Computed values

Within r²SCAN+rVV10, a freestanding rutile-type TiO₂ (P42/mnm) nanosheet with (110) faces and a thickness of 6 cation layers (2×1 cell, bare, doped with 1 Al for Ti and 1 F for O per 38 Å² cell, dopants in the outermost cation layer) (remark: not checked against measurements) is found to have a ⟨ECoN⟩ of Al of 4.9, a mean distance from Al to its bonded neighbours of 1.886 Å, a ⟨q_Bader⟩ of Al of 2.51 e, a mean cation CN of F of 2, a mean distance from F to its bonded neighbours of 1.970 Å and a ⟨q_Bader⟩ of F of -0.71 e.